Calculated properties

r²SCAN gives Mg4SrBaSb4 (C2/m) (remark: doubtful: it includes the strain energy of another functional's geometry) an energy of mixing from BaMg2Sb2 and SrMg2Sb2 in the P-3m1 structure of 4.351 meV/atom.